First-principles data

r2SCAN run on bcc W Σ5 (310)[001] symmetrical tilt grain boundary with Zn impurity, one segregated atom for every 0.79 nm² of boundary (remark: only its sign was checked against measurements) finished: Rice-Wang change in the work of separation per solute atom (negative if embrittling) (solute at its most stable site on either fracture surface) = -1.90 eV, change in the work of separation per area (solute at its most stable site on either fracture surface) = -0.38 J/m²
r2SCAN run on orthorhombic nickel silicide (Ni₂Si) (Pnma), Ti_{Si}, rich limits from the elemental reference phases or the onset of spontaneous vacancy formation, neglecting secondary compound phases (remark: not checked against measurements) finished: solution energy (Ni-rich, Ti from bulk Ti) = -1.07 eV, solution energy (Si-rich, Ti from bulk Ti) = 0.51 eV
RPBE + dilute-defect thermodynamics run on Al6Re (Cmcm), 0.2 at.% excess Re (remark: the same calculation in r2SCAN missed its lab check on diffusion in compounds; a lower path may exist) finished: effective activation energy at 300 °C of diffusion by the Re interstitial, formation plus migration (along c) = 2.81 eV
RPBE//r2SCAN+rVV10 run on GaAs(110) (clean surface), etch step (*As)2(*AsH)GaF → the surface without it + GaF(g) (GaF leaving; once the site has reacted with 1 HF), periodic slab with a lateral area of 1.35 nm² (remark: not checked against measurements; a spin crossing wasn't calculated; a structure isn't fully relaxed; it's only for a move to another site; the saddle may be that of another motion) finished: activation barrier = 2.17 eV, reverse barrier (from the adsorbed products) = 1.10 eV
r2SCAN run on monoclinic HfO2 (P21/c), Lu on Hf's site next to Sn on Hf's site, charge -1 (remark: such values missed their lab check) finished: initial-state O 1s binding-energy shift from the perfect crystal (one atom 0.7 Å from the defect's centre) = -0.37 eV, initial-state O 1s binding-energy shift from the perfect crystal (one atom 2.3 Å from the defect's centre) = -0.13 eV, initial-state O 1s binding-energy shift from the perfect crystal (one atom 2.4 Å from the defect's centre) = -0.04 eV, initial-state O 1s binding-energy shift from the perfect crystal (one atom 2.5 Å from the defect's centre) = -0.39 eV, initial-state O 1s binding-energy shift from the perfect crystal (one atom 3.0 Å from the defect's centre, the lower in value of 2 sorts there) = -0.57 eV, initial-state O 1s binding-energy shift from the perfect crystal (one atom 3.0 Å from the defect's centre, the higher in value of 2 sorts there) = -0.31 eV
harmonic transition-state theory on RPBE//rev-vdW-DF2 run on reaction Rh(acac)3* → Rh(CH₃C(O)CHC(CH₂)O)(acac)2* + H* on Rh(111) precovered with 15.9 Zn per nm², 1.57 nm² cell, acac: acetylacetonate (remark: may be too fast, as any rise to the separated fragments isn't counted; the reactant is unbound in this method, so this means little) finished: log10 of the forward rate constant in s⁻¹ (200 °C) = -20.6, log10 of the forward rate constant in s⁻¹ (300 °C) = -15.0, log10 of the forward rate constant in s⁻¹ (400 °C) = -11.0
TASK run on N on O's site with added H near the interface of amorphous Al2O3 on amorphous InGa3Zn2O8, 6.3 Å into the amorphous InGa3Zn2O8 from interface 1 (remark: one site in one model; shallow levels aren't counted; the passivant doesn't stay bonded at the defect; includes a wider rearrangement of the stack; a more oxidized form may be more stable) finished: stable charge with the Fermi level at the VBM of amorphous InGa3Zn2O8 = 6 e, stable charge with the Fermi level at the CBM of amorphous InGa3Zn2O8 = 0.00 e
HSE06 on r2SCAN geometries run on amorphous indium gallium zinc oxide with an atomic ratio of In:Ga:Zn = 2:1:3, O atom (bonded to 1 In, 1 Ga and 2 Zn; to 1 In, 1 Ga and 1 Zn without the defect; 2.81 Å from the defect) at an O vacancy holding one H (charge -1; as H on metal; the missing O was bonded to 2 In, 1 Ga and 1 Zn; nearest metals In at 1.8 Å, In at 2.2 Å, Ga at 2.4 Å, Zn at 2.8 Å and Zn at 3.4 Å) (remark: such values missed their lab check; a learned potential made the glass; it may ionize in a larger cell; metals trap two of the electrons, and in HSE06 such forms are almost never as stable as charge +1; includes a lasting rearrangement of the glass) finished: quadrupole coupling C_Q of ¹⁷O = 4.17 MHz
r2SCAN+rVV10 run on a-SiO₂ (4.1 OH/nm²), reaction (O)2SiH(NMe2)* + H2O → (O)2SiH(OH)* + HNMe2 (co-reactant's ligand exchange; following O-H* + SiH(NMe2)3 → O-SiH(NMe2)2* + HNMe2 and then O-H* + O-SiH(NMe2)2* → (O)2SiH(NMe2)* + HNMe2; the grafted Si is bonded to two O of the surface), periodic cell with a 1.45 nm² cross section (remark: one patch of a glass that a learned potential made) finished: length of the new Si-O bond in the product = 1.62 Å
transition-state theory with Eckart tunneling on r2SCAN-D4//ωB97X-D3(BJ) run on oxidative addition of HBr to Rh(C₂H₄)₂(acac) in the gas phase, giving RhH(C₂H₄)₂(acac)Br, acac: acetylacetonate (remark: the same calculation in ωB97M-V missed its lab check on rates; part of the path wasn't followed, so the barrier may be higher; may be far slower at low pressure) finished: log10 of the rate constant in cm³ molecule⁻¹ s⁻¹ (100 °C, high-pressure limit) = -14.6, log10 of the rate constant in cm³ molecule⁻¹ s⁻¹ (200 °C, high-pressure limit) = -14.4, log10 of the rate constant in cm³ molecule⁻¹ s⁻¹ (300 °C, high-pressure limit) = -14.2, log10 of the rate constant in cm³ molecule⁻¹ s⁻¹ (400 °C, high-pressure limit) = -14.0
r2SCAN run on amorphous In-Ga oxide (In:Ga = 1:5), Ga atom (bonded to 4 O; 3.62 Å from the defect) at an O vacancy holding one H (charge +1; as H on metal; the missing O was bonded to 4 Ga; nearest metals Ga at 1.9 Å, Ga at 2.2 Å, Ga at 2.3 Å, Ga at 2.5 Å and Ga at 3.3 Å) (remark: not checked against measurements; a learned potential made the glass; without the cell's charged background, about 0.2 eV higher per unit of positive charge; with the core hole its sign may differ) finished: initial-state Ga 1s binding-energy shift (relative to its element's mean in the defect-free film) = 0.07 eV, initial-state Ga 1s binding-energy shift (relative to the same atom without the defect) = -0.10 eV
r2SCAN run on a-InGaO (In:Ga = 1:2), O atom (bonded to 3 In and 1 Ga; 2.60 Å from the defect) at an O vacancy holding one H (charge -1; as H on metal; the missing O was bonded to 1 In and 2 Ga; nearest metals Ga at 1.8 Å, In at 2.1 Å, Ga at 2.4 Å, In at 3.0 Å and Ga at 3.6 Å) (remark: such values missed their lab check; a learned potential made the glass; it may ionize in a larger cell; metals trap two of the electrons, and in HSE06 such forms are almost never as stable as charge +1) finished: quadrupole coupling C_Q of ¹⁷O = 2.88 MHz, field-gradient asymmetry η = 0.19
r2SCAN run on cubic tantalum carbide (TaC) (Fm3̄m), helium trapped by the carbon vacancy, 3 Ta and 3 C around the helium atom finished: Bader charge of He = -0.14 e, Bader volume of He = 4.3 Å³
HSE06 on r2SCAN geometries run on amorphous In-Ga-Zn oxide (In:Ga:Zn = 1:3:6), Ga atom (bonded to 4 O; 3.57 Å from the defect) at interstitial H (charge -1; as H on metal; nearest metals In at 1.8 Å, Zn at 1.9 Å, Zn at 2.5 Å, Zn at 3.0 Å and Zn at 3.0 Å) (remark: such values missed their lab check; a learned potential made the glass; usually not the lowest form at this charge) finished: quadrupole coupling C_Q of ⁷¹Ga = -14.5 MHz
r2SCAN+rVV10 run on parallel bilayer of CdI2-type PbBr2 sliding from AbC AbC to AbC BcA stacking, bottom-up stacking notation, uppercase anions finished: lattice constant (fixed at the lone layer's) = 4.375 Å
r2SCAN+rVV10//rev-vdW-DF2 run on the reaction AlH(CH3)2* → AlH(CH3)* + CH3* on Al-terminated RuAl(100) precovered with 14.9 Al per nm², 1.07 nm² cell (remark: the same calculation in rev-vdW-DF2 missed its lab check on clean surfaces' barriers; the barrier may be too high, as the path starts above the reactants' lowest state; the layer is metastable; further bonds break past the saddle) finished: activation barrier from the adsorbed reactant = 0.39 eV, reverse activation barrier from the separately adsorbed products = 0.66 eV, energy of the transition state relative to the gas-phase reactant = -1.33 eV, energy of the transition state less that on the clean surface, both relative to the gas = 0.10 eV
PBE0-D3(BJ)/SMD//B3LYP-D4 with no outer waters run on aqueous conversion of [Ce(CO3)(H2O)7]⁺ (capped square antiprismatic, doublet, ligand bound by 2 O) to [Ce(CO3)(H2O)6]⁺ (dodecahedral, doublet, ligand bound by 2 O), balanced by liquid water; ligand, in any protonation state: carbonate (remark: not checked against measurements) finished: standard Gibbs energy change at 25 °C = -5.6 kJ/mol
r2SCAN run on gallium nitride (GaN), V_{N}–B_{Ga} pair, charge +1, C3v symmetry, local vibrational mode: the 4th highest of 5, in a phonon gap finished: share of the mode's kinetic energy (on the defect's B) = 0.27, share of the mode's kinetic energy (on an N 1.53 Å from the defect's B, the highest in share of 3 such) = 0.19, share of the mode's kinetic energy (on an N 1.53 Å from the defect's B, the 2nd highest in share of 3 such) = 0.18, share of the mode's kinetic energy (on an N 1.53 Å from the defect's B, the 3rd highest in share of 3 such) = 0.17, angle of the motion from the c axis (for the defect's B) = 3 degrees
HSE06 on r2SCAN geometries run on In₂O₃ in the amorphous phase, O atom (bonded to 3 In; 3.88 Å from the defect) at interstitial H (charge -1; as a hydroxyl; nearest metals In at 2.3 Å, In at 2.6 Å, In at 2.7 Å, In at 2.9 Å and In at 3.0 Å) (remark: such values missed their lab check; a learned potential made the glass; metals trap two of the electrons, and in HSE06 such forms are almost never as stable as charge +1; includes a lasting rearrangement of the glass; the sign means little, as η is near 1) finished: quadrupole coupling C_Q of ¹⁷O = 4.25 MHz
B3LYP-D4/C-PCM with 12 explicit outer waters run on Y(C₅H₇O₂)(OH)(H₂O)₅⁺ (aq), square antiprismatic, singlet, ligand bound by 2 carbonyl O; ligand, in any protonation state: acetylacetonate finished: mean bond length from Y to the ligand's carbonyl O = 2.354 Å, mean bond length from Y to hydroxide = 2.272 Å, mean bond length from Y to water = 2.464 Å, number of hydrogen bonds donated to the outer waters = 9, number of hydrogen bonds accepted from the outer waters = 7
r2SCAN run on orthorhombic ordered Mg₀.₅Zn₀.₅O (Pmc2₁), Co_{Zn}, atomically ordered alloy finished: distance from the Co atom to its nearest neighbour, O (charge +2) = 1.82 Å, displacement of the Co atom from the lattice site (charge +2) = 0.01 Å, distance from the Co atom to its nearest neighbour, O (charge +1) = 1.87 Å, displacement of the Co atom from the lattice site (charge +1) = 0.03 Å, distance from the Co atom to its nearest neighbour, O (charge 0) = 1.98 Å, displacement of the Co atom from the lattice site (charge 0) = 0.00 Å
r2SCAN+rVV10 run on polar orthorhombic (Pca21) HfO2 with Ba on 6.25% of the cation sites and W on 6.25% of the cation sites, stress-free, one quasi-random Hf28Ba2W2O64 cell (remark: not checked against measurements) finished: mean optical permittivity = 4.86
ωB97M-V//ωB97X-D3(BJ) run on gas-phase dissociation As(NEt2)2(OH)⁻ → As(NEt2)(OH)⁻ + NEt2 (remark: not checked against measurements; the ion is at best metastable) finished: dissociation energy at 0 K = 1.01 eV
HSE06 on r2SCAN+rVV10 geometries run on wurtzite GaN with Ca on 8.33% of the cation sites and Hf on 8.33% of the cation sites, (0001) film at -2% biaxial strain, one quasi-random Ga40Ca4Hf4N48 cell, lowest unconstrained path found for polarization reversal in 48 formula units (remark: not checked against measurements) finished: switching barrier = 102.0 meV per formula unit